Calculated properties

Calculations on gaseous InMe3(NCMe)⁺ (doublet, cation of: (acetonitrile)trimethylindium) with ωB97X-D3(BJ) yield a largest C-In-N angle of 99 degrees.